AlInO3 [Cm] | SevenNet-l3i5 (machine-learned potential) | elastic Debye temperature θD: 379.3 K
ordered WHf0.5Ti0.5O4 [Pmmm] | PET-MAD-S 1.6 (machine-learned potential) | elastic Debye temperature θD: 483.8 K
hafnium germanate [P2/c] | MACE-MPA-0 (machine-learned potential) | elastic Debye temperature θD: 409.2 K
ordered In0.8Al0.2P0.2As0.8 [R3m] | PET-MAD-S 1.6 (machine-learned potential) | elastic Debye temperature θD: 260.9 K
Mg2SnSiN4 [Pc] | SevenNet-0 (machine-learned potential) | elastic Debye temperature θD: 597.8 K
ordered Na0.5Li0.5AlO2 [C2/m] | GGA-PBEsol | elastic Debye temperature θD: 860.2 K
ordered Ta0.5Nb0.5Ru [P4/mmm] | GGA-PBEsol | elastic Debye temperature θD: 360.7 K
SnZnNa2O4 [C2/m] | GGA-PBEsol | elastic Debye temperature θD: 491.2 K
Cd4S3O [Pm-3m] | GGA-PBEsol | elastic Debye temperature θD: 313.0 K
CuNiTe2 [P-3m1] | GGA-PBE | elastic Debye temperature θD: 233.8 K
Sn3Ge2Si [P3m1] | GGA-PBEsol | elastic Debye temperature θD: 250.3 K
Sn2SiGeO8 [Imm2] | MACE-MPA-0 (machine-learned potential) | elastic Debye temperature θD: 595.4 K
ordered Mg0.5Zn0.5Sn0.5Ge0.5O3 [R3] | rigid-ion Morse (force field) | elastic Debye temperature θD: 534.3 K
ScLaBiFeO6 [R3] | CHGNet 0.3.0 (machine-learned potential) (remark: not the ground state) | elastic Debye temperature θD: 361.6 K
Sn2RbKO3 [R-3m] | r²SCAN | elastic Debye temperature θD: 274.1 K
WMo2O9 [Cmmm] | GGA-PBE | elastic Debye temperature θD: 630.0 K
AlCuNi [P3m1] | GGA-PBE | elastic Debye temperature θD: 403.3 K
In3PSb2 [Imm2] | PET-OMat-S (machine-learned potential) | elastic Debye temperature θD: 213.5 K
HfZrN2 [P4/mmm] | PET-OMat-S (machine-learned potential) | elastic Debye temperature θD: 516.8 K
ZnHg2S3 [Imm2] | GGA-PBE | elastic Debye temperature θD: 204.7 K
ordered Mg3Ga0.5Al1.5O6 [Cm] | MACE-MPA-0 (machine-learned potential) | elastic Debye temperature θD: 549.0 K
ScAlInGaO6 [R3] | GGA-PBEsol | elastic Debye temperature θD: 610.2 K
Al2InN2P [P3m1] | GGA-PBEsol | elastic Debye temperature θD: 467.4 K
Zr3CeO8 [Pm-3m] | MACE-MPA-0 (machine-learned potential) | elastic Debye temperature θD: 534.0 K
FeRu [P4/mmm] | PET-OMat-S (machine-learned potential) | elastic Debye temperature θD: 496.0 K
SnGeSiN4 [Cc] | PET-OMAD-S (machine-learned potential) | elastic Debye temperature θD: 530.2 K
ordered Sc0.125Ga0.375Al0.5N [R-3m] | PET-OMat-S (machine-learned potential) | elastic Debye temperature θD: 832.0 K
In2PN [P-4m2] | r²SCAN | elastic Debye temperature θD: 322.0 K
W3Nb [P4/mmm] | MACE-MPA-0 (machine-learned potential) | elastic Debye temperature θD: 366.8 K
ordered GaSb0.5P0.5 [P-4m2] | GGA-PBE | elastic Debye temperature θD: 309.4 K
VTi5C6 [C2/m] | GGA-PBEsol | elastic Debye temperature θD: 961.1 K
ordered Ga0.5In0.5ScO3 [R3] | GGA-PBEsol | elastic Debye temperature θD: 547.9 K